Simulation summary

compound & case & method & remark & result \\
\hline
elementary step SiCl$_{4}$* + * → SiCl$_{3}$* + Cl* on Rh(100) & - & harmonic transition-state theory on optB88-vdW//rev-vdW-DF2 & the same calculation in rev-vdW-DF2 missed its lab check on barriers; the saddle is mainly another motion than the bond's breaking; further bonds break past the saddle & log10 of the forward rate constant in s⁻¹ (200 °C) 10.9; log10 of the forward rate constant in s⁻¹ (300 °C) 11.2; log10 of the forward rate constant in s⁻¹ (400 °C) 11.3; log10 of the backward rate constant in s⁻¹ (300 °C, per site at unit coverages) -6.6; log10 of the reaction probability per collision from the gas (300 °C) 0.0 \\
CH$_{3}$C(CH)NH$_{2}$(ads) → CH$_{3}$C(C)NH$_{2}$(ads) + H(ads) on CoSi$_{2}$(110) with mixed Co/Si termination & - & harmonic transition-state theory on optB88-vdW//rev-vdW-DF2 & the same calculation in rev-vdW-DF2 missed its lab check on barriers & log10 of the forward rate constant in s⁻¹ (200 °C) 2.9; log10 of the forward rate constant in s⁻¹ (300 °C) 5.1; log10 of the forward rate constant in s⁻¹ (400 °C) 6.6; log10 of the backward rate constant in s⁻¹ (300 °C, per site at unit coverages) 6.0 \\
reaction Ir(EtCp)(cod)* + O* → Ir(cyclo[CCH2CH2CHCHCH2CH2CH])(EtCp)* + OH* on Ir(211) & cod: 1,5-cyclooctadiene & harmonic transition-state theory on RPBE//rev-vdW-DF2 & an adsorbate's ring lies on the surface, and has nearly left its metal; the barrier may be far too high, as the path may not begin at the reactant's lowest pose & log10 of the forward rate constant in s⁻¹ (200 °C, per site at unit coverages) 1.7; log10 of the forward rate constant in s⁻¹ (300 °C, per site at unit coverages) 3.6; log10 of the forward rate constant in s⁻¹ (400 °C, per site at unit coverages) 5.0; log10 of the backward rate constant in s⁻¹ (300 °C, per site at unit coverages) -11.1 \\
surface step Al(CH$_{3}$)$_{2}$Cl(ads) → Al(CH$_{3}$)Cl(ads) + CH$_{3}$(ads) on Al/Sc-terminated Al$_{3}$Sc(111) with a preadsorbed N(CH$_{3}$)$_{2}$ coverage of 4.3 nm⁻² & surface cell area 1.16 nm² & harmonic transition-state theory on rev-vdW-DF2 & this method missed its lab check on clean surfaces' barriers; the surface itself rearranges; the layer rearranges into a higher form than its reference, and a lower one may exist; an adsorbed state may be short-lived; the saddle has no imaginary mode on a rigid slab; may be too fast, as any rise to the separated fragments isn't counted & log10 of the forward rate constant in s⁻¹ (200 °C) -10.9; log10 of the forward rate constant in s⁻¹ (300 °C) -7.0; log10 of the forward rate constant in s⁻¹ (400 °C) -4.2 \\
Si$_{3}$H$_{8}$* + F* → SiH$_{3}$SiH$_{2}$SiH$_{2}$* + HF* on Si-terminated tetragonal MoSi$_{2}$(112) at a precoverage of 14.5 F/nm² & surface cell area 1.24 nm² & harmonic transition-state theory on rev-vdW-DF2 & this method missed its lab check on clean surfaces' barriers; the surface itself rearranges; the layer rearranges into a lower form than its reference; the layer has a lower arrangement that the search missed; the barrier may be far too high, as the path may not begin at the reactant's lowest pose; the layer rearranges into a higher form than its reference, and a lower one may exist; may include a further rebuilding of the surface & log10 of the forward rate constant in s⁻¹ (200 °C, per site at unit coverages) -22.2; log10 of the forward rate constant in s⁻¹ (300 °C, per site at unit coverages) -16.2; log10 of the forward rate constant in s⁻¹ (400 °C, per site at unit coverages) -12.0 \\
decomposition of adsorbed CCHCHC(O)CCHCHC to adsorbed CCHCHCO and adsorbed CCHCHC on the Pt(111) surface & - & harmonic transition-state theory on optB88-vdW//rev-vdW-DF2 & the same calculation in rev-vdW-DF2 missed its lab check on barriers & log10 of the forward rate constant in s⁻¹ (200 °C) 3.5; log10 of the forward rate constant in s⁻¹ (300 °C) 5.2; log10 of the forward rate constant in s⁻¹ (400 °C) 6.4; log10 of the backward rate constant in s⁻¹ (300 °C, per site at unit coverages) -0.8 \\
the reaction Al(C2H5)(Cp)* → Al(Cp)* + C2H5* on Al-terminated Ni2Al3(10-11) & - & harmonic transition-state theory on RPBE//rev-vdW-DF2 & an adsorbate's ring lies on the surface, and has nearly left its metal; the barrier may be far too high, as the path may not begin at the reactant's lowest pose & log10 of the forward rate constant in s⁻¹ (200 °C) 4.9; log10 of the forward rate constant in s⁻¹ (300 °C) 6.3; log10 of the forward rate constant in s⁻¹ (400 °C) 7.2 \\
reaction MoO2(acac)2* → MoO2(acac)* + acac* on Mo(110) precovered with 1.1 acac per nm² & 1.75 nm² cell, acac: acetylacetonate & harmonic transition-state theory on r2SCAN+rVV10//rev-vdW-DF2 & the same calculation in rev-vdW-DF2 missed its lab check on clean surfaces' barriers; the program warned about an electronic state; the barrier may be far too high, as the path may not begin at the reactant's lowest pose; the search may have missed a lower arrangement of the layer; may be too fast, as any rise to the separated fragments isn't counted & log10 of the forward rate constant in s⁻¹ (200 °C) 6.9; log10 of the forward rate constant in s⁻¹ (300 °C) 8.0; log10 of the forward rate constant in s⁻¹ (400 °C) 8.7 \\